compound; space group; system; theory; remark; surface energy [J/m²]
Y2IrNi; Amm2, No. 38; (0 1 0) surface, 7.7 Å thick film; HSE12s; doubtful: it includes the strain energy of another functional's geometry; 1.36
Rb4OBr2; I4/mmm, No. 139; (0 0 1) surface, 8.5 Å thick film; DFT-PBEsol; -; 0.08
LaAuZn2Ge; I4mm; (100) surface, 4.2 Å film; PET-OMat-S (machine-learned potential); -; 0.99
BaGdO2; R-3m, No. 166; (11-20) surface, 7.1 Å thick film; DFT-r2SCAN; -; 0.91
Au2SbTe; R-3m; (11-20) surface, 8.1 Å film; r²SCAN+SOC; -; 0.54
Ti3C2O; C2/m, No. 12; (0 1 0) surface, 13.6 Å thick film; BEEF-vdW; doubtful: it includes the strain energy of another functional's geometry; 2.41
WMoSiGe3; Cm, No. 8; (0 1 0) surface, 6.5 Å thick film; DFT-PBEsol; -; 2.39
CaTiF6; C2/m; (100) surface, 8.2 Å film; HSEsol; doubtful: it includes the strain energy of another functional's geometry; 0.29
RhNiCuGa; F-43m, No. 216; (1 1 0) surface, 4.1 Å thick film; optB88-vdW; doubtful: it includes the strain energy of another functional's geometry; 1.89
SrPdSi; P213, No. 198; (0 0 1) surface, 9.7 Å thick film; PET-OMat-S (machine-learned potential); -; 0.85
Pb3SnS3Se; R3m, No. 160; (11-20) surface, 8.4 Å thick film; DFT-HSE06; -; 0.16
Sc2Zn2O5; P-3m1; (10-10) surface, 11.0 Å film; r²SCAN+D3(BJ)-ATM; -; 1.50
AgCdGaTe3; Cm, No. 8; (0 1 0) surface, 8.9 Å thick film; r²SCAN+D3(BJ); -; 0.35
AgSnSb; F-43m, No. 216; (1 1 0) surface, 11.9 Å thick film; WC; doubtful: it includes the strain energy of another functional's geometry; 0.52
ScRu4Sn3; I4/mmm, No. 139; (1 0 0) surface, 6.7 Å thick film; DFT-PBEsol; -; 1.77
Ti5CrN6; C2/m, No. 12; (0 1 0) surface, 8.9 Å thick film; DFT-HSE06; "not the ground state; doubtful: it includes the strain energy of another functional's geometry"; 2.82
RbSr2TaO5; Immm, No. 71; (1 0 0) surface, 8.0 Å thick film; SevenNet-0 (machine-learned potential); -; 0.65
Hf3Mo2Pd; Cmmm; (010) surface, 20.6 Å film; DFT-PBEsol; -; 2.65
ScPd4Au3; I4/mmm, No. 139; (1 0 0) surface, 8.2 Å thick film; DFT-HSE06; doubtful: it includes the strain energy of another functional's geometry; 1.32
Zr4CuAs; P4/mcc, No. 124; (1 0 1) surface, 6.2 Å thick film; DFT-HSE06; doubtful: it includes the strain energy of another functional's geometry; 1.75
BaLa5Sb6; C2/m; (010) surface, 6.9 Å film; BLYP; doubtful: it includes the strain energy of another functional's geometry; 0.82
Cu3Al; P3m1, No. 156; (11-20) surface, 4.0 Å thick film; HISS; doubtful: it includes the strain energy of another functional's geometry; 1.46
Au3In3BiSb2; P3m1; (11-20) surface, 4.6 Å film; DFT-r2SCAN; doubtful: it includes the strain energy of another functional's geometry; 0.44
Hf2TaGe2; P4/mbm, No. 127; (1 0 0) surface, 10.3 Å thick film; DFT-r2SCAN; -; 2.51
Sr2Ta2O7; C2/m, No. 12; (1 1 0) surface, 16.7 Å thick film; DFT-PBEsol; -; 0.61
AgCd2AlSe4; I-42m, No. 121; (1 0 0) surface, 6.0 Å thick film; PET-MAD-S 1.6 (machine-learned potential); -; 0.57
Sr2AlBiO6; I4/m, No. 87; (1 0 0) surface, 5.6 Å thick film; MACE-MPA-0 (machine-learned potential); -; 0.69
Fe3Ni4Ga; I4/mmm; (100) surface, 3.5 Å film; DFT-r2SCAN; doubtful: it includes the strain energy of another functional's geometry; 2.20
Ti3Pd2; P4/mmm; (101) surface, 8.4 Å film; DFT-PBEsol; -; 2.27
AgCu3; P4/mmm, No. 123; (1 1 0) surface, 5.7 Å thick film; MACE-MPA-0 (machine-learned potential); -; 1.11
K2Pt; Fm-3m, No. 225; (3 1 1) surface, 11.3 Å thick film; DFT-r2SCAN; -; 0.44
RuTlF6; R-3m, No. 166; (11-20) surface, 7.7 Å thick film; DFT-PBEsol; -; 0.05